We ran DFT-r2SCAN on Mg3ReN4 in Pmn21 and found that its Re-projected spin moment magnitude from a calculation with spin-orbit coupling is 0.36 μ_B and its net spin magnetic moment including spin–orbit interaction is 0.97 μB per formula unit.
When K3GaSe3 in P21/c is calculated with r2SCAN+rVV10, the shortest Ga–Se bond length is 2.37 Å and the shortest K–Se bond length is 3.21 Å.
We ran DFT-r2SCAN on tetragonal BaSr2AlO4F in #140 and found that its effective mass of conduction electrons within the a–b plane is 1.4 mₑ and its conduction-band effective mass along c is 0.75 mₑ.
We ran DFT-r2SCAN on monoclinic La4RhPtAu2 in #10 and found that its formation energy from the elements is -0.94 eV/atom.
When tetragonal Sc5ZrPd4 in #123 is calculated with DFT-r2SCAN, the electronic density of states at the Fermi level N(EF) is 0.70 per eV per atom.
We ran DFT-r2SCAN on tetragonal SrMg2Ir2 in #139 and found that its 4d-projected local density of states at the Fermi level per eV per strontium atom is 0.055 and its 5d-projected local density of states at the Fermi level per eV per iridium atom is 0.32.
When trigonal Sr3Mn2IrO9 in #164 is calculated with r2SCAN+U, the worst-axis resistivity scaling figure of merit ρ0 × λ is 71.2 ×10⁻¹⁶ Ω m² and the current spin polarization is 100 %.
When triclinic Co2Mn3Sn(PO4)6 in #1 is calculated with r2SCAN+U, the electron effective mass is 6.30 mₑ.
When monoclinic Ba2LaMoO6 in #12 is calculated with r2SCAN+U, the B/G ratio is 3.00, the longitudinal speed of sound is 5.42 km s⁻¹, the transverse sound velocity is 2.61 km s⁻¹, the average sound velocity is 2.93 km s⁻¹, the Debye temperature TD is 346 K and the minimal lattice thermal conductivity (k_min) is 0.93 W/(m K).
We ran DFT-r2SCAN on cubic ZrTiCoIr in #216 and found that its interband imaginary permittivity ε″ at 0.5 eV is 53, its interband imaginary permittivity ε″ at 0.75 eV is 31, its interband imaginary permittivity ε″ at 1 eV is 32, its interband imaginary permittivity ε″ at 1.25 eV is 26, its interband imaginary permittivity ε″ at 1.5 eV is 17 and its interband imaginary permittivity ε″ at 2 eV is 15.
When monoclinic manganese(II) orthophosphate (Mn3(PO4)2) in #14 is calculated with r2SCAN+U, the average Bader volume of Mn is 10.9 Å3, the average Bader volume of P is 2.8 Å3 and the average Bader volume of O is 14.9 Å3.
When rhombohedral zinc germanium diarsenide (ZnGeAs2) in #160 is calculated with DFT-r2SCAN, the real permittivity ε′ at 633 nm is 9.8 and the imaginary dielectric function ε2(633 nm) is 5.3.